Simulation summary

Q: What does r2SCAN meta-GGA give for Ga6Fe6Sc (#71)?
A: The unscreened plasma energy of free electrons is 3.18 eV, the least unscreened plasma energy over polarisations is 2.56 eV, the lowest plasmon is 16.44 eV, the plasmonic quality −ε1/ε2 at 633 nm is 0.05, the sunlight absorbed by an opaque piece is 42 % and the daylight through a 10 nm film is 24 %.

Q: What does r2SCAN meta-GGA give for RuSbP (#31)?
A: The nearest neighbours (Ru–P) is 2.36 Å and the nearest neighbours (Sb–P) is 2.58 Å.

Q: What does r²SCAN+rVV10 give for ZnCoLa2Sb (#123)?
A: The mean interband ε2 from 800 to 2500 nm is 27.

Q: What does r²SCAN+U give for Al2NiTeO6 (#15)?
A: The elastic constant (C44) is 80.8 GPa, the elastic constant (C55) is 60.8 GPa, the elastic constant (C66) is 58.9 GPa, the elastic constant (C15) is -4.9 GPa, the elastic constant (C25) is 18.0 GPa and the elastic constant (C35) is 14.6 GPa.

Q: What does r2SCAN meta-GGA give for FeZnMg6O8 (#123)?
A: The Neel temperature is 118 K, the mean field temperature is 275 K, the Curie Weiss temperature is -262 K, the magnon bandwidth is 37 meV and the fastest magnon speed is 17 km/s.

Task: estimate the r2SCAN meta-GGA result for AlPd2La2 (#15) (remark: metallic, and in good metals electrons carry most of the heat).
Answer: bulk over shear modulus 3.14, longitudinal sound speed 3.91 km/s, transverse sound speed 1.85 km/s, mean sound speed 2.08 km/s, Debye temperature 217 K and minimum lattice thermal conductivity 0.52 W/(m K)

Q: What does r2SCAN meta-GGA give for NH4CsBr2 (I41/amd)?
A: The electron mass (in the ab plane) is 0.41 m_e and the electron mass (along c) is 0.40 m_e.

Q: What does r2SCAN meta-GGA give for Au2AgV (#123)?
A: The magnetic moment is 0.0 μB/atom.

Q: What does r2SCAN meta-GGA give for Ti6CO2N3 (#12)?
A: The width of hyperbolic range is 0.00 eV and the mean interband ε2 from 800 to 2500 nm is 45.

Q: What does r2SCAN meta-GGA give for ZnFe5V4 (#123)?
A: The resistivity times mean free path along worst axis is 69.8 ×10⁻¹⁶ Ω m².

Q: What does HSE06 hybrid DFT give for Sr2CuAu3As4 (P-4m2)?
A: The computed band gap is 0.0 eV.

Task: estimate the r2SCAN meta-GGA result for AgSrIO6 (#149).
Answer: electron density of states mass 8.3 m_e, effective density of conduction states at 300 K 6e+20 per cm³, distance to the next conduction band of its spin 0.24 eV, hole mass 9.8 m_e, hole density of states mass 13 m_e and effective density of valence states at 300 K 1.2e+21 per cm³

Task: estimate the r2SCAN meta-GGA result for SrAl2O4 (strontium aluminate) (#4).
Answer: shear modulus 48.9 GPa, Young's modulus 123 GPa, Poisson ratio 0.26, density 3.56 g/cm³, hydrostatic bulk modulus 85.2 GPa and universal anisotropy index 0.20

Q: What does r²SCAN+rVV10 give for YTl2NaBr6 (#14)?
A: The energy above hull is 13 meV/atom, the cohesive energy is 3.52 eV/atom, the density is 5.17 g/cm³ and the formation energy with spin-orbit coupling is -1.577 eV/atom.

Q: What does r2SCAN meta-GGA give for RuCo3Ta2 (#194)?
A: The electrons per atom (filled shells, Ta 5d) is 4.0, the band centre from the Fermi level (filled shells, Ta 5d) is -2.73 eV, the electrons per atom (filled shells, Co 3d) is 7.8, the band centre from the Fermi level (filled shells, Co 3d) is -2.56 eV, the electrons per atom (filled shells, Ru 4d) is 7.3 and the band centre from the Fermi level (filled shells, Ru 4d) is -3.40 eV.

Q: What does r²SCAN+rVV10 give for Pb2BaGeCl8 (#10)?
A: The electron mass (along a) is 1.0 m_e, the electron mass (normal to the ab plane) is 3.1 m_e and the electron mass (along b) is 9.9 m_e.

Q: What does r2SCAN meta-GGA give for WV2B6 (#191)?
A: The mean interband ε2 from 800 to 2500 nm is 48.

Task: estimate the r²SCAN+rVV10 shifted to the HSE06 gap result for K2PtCl6-type rubidium hexachlorotellurate.
Answer: onset of direct absorption at 10 per μm 3.53 eV, direct absorption at 589 nm 0.00 per μm and efficiency of an ideal solar cell 0.5 μm thick by direct absorption 1.3 %

Task: estimate the r²SCAN+rVV10 result for MgTl4Cl6 (#167).
Answer: mean Bader basin volume (Tl) 31.5 Å³, mean Bader basin volume (Mg) 5.5 Å³ and mean Bader basin volume (Cl) 30.1 Å³

Q: What does r²SCAN+rVV10 give for VCs2Te2Se (#12)?
A: The electrons per atom (filled shells, Te 5p) is 4.8, the band centre from the valence band top (filled shells, Te 5p) is -1.49 eV, the electrons per atom (filled shells, Se 4p) is 4.7 and the band centre from the valence band top (filled shells, Se 4p) is -2.79 eV.

Q: What does r²SCAN+rVV10 give for Y4Sb2PTe (#10)?
A: The computed band gap is 0.0 eV.

Task: estimate the r2SCAN meta-GGA result for recoil-free γ-ray resonance absorption by tin-119 in Sn2InPd2RhLa3 (#38).
Answer: isomer shift against CaSnO3 or SnO2 (Sn) 1.78 mm/s, quadrupole splitting (Sn) 0.96 mm/s, field gradient Vzz (Sn) 10.1 ×10²¹ V/m² and field gradient's asymmetry (Sn) 0.99

Q: What does r2SCAN meta-GGA give for GaRhYCa (#38)?
A: The interband ε2 (3 eV) is 9.9 and the interband ε2 (5 eV) is 4.3.

Task: estimate the r2SCAN meta-GGA result for AlIn2Ag8 (#12).
Answer: reflectance (450 nm) 58 %, reflectance (550 nm) 70 %, reflectance (633 nm) 72 % and reflectance (650 nm) 72 %